First-principles data

GeIn$_2$S$_2$Te$_2$ [I$\bar{4}$m2] by LDA (remark: doubtful: it includes the strain energy of another functional's geometry) => heat of formation -0.2 eV atom⁻¹